Simulation summary

At the HSEsol level, Fr₃HBr₂ [P3̄m1, no. 164] (remark: without LO-TO splitting) shows a maximum zone-center phonon frequency (no LO-TO splitting) of 534 cm-1.
At the PBEsol+DMFT level, La₂CoAg [P2₁/m, no. 11] ([010] axis strained uniaxially by +1.5%) shows a largest screened d-shell local moment in the paramagnetic phase of 0.142 Bohr magnetons, a max. instantaneous d moment of 1.447 Bohr magnetons and a quasiparticle mass renormalization of 1.144.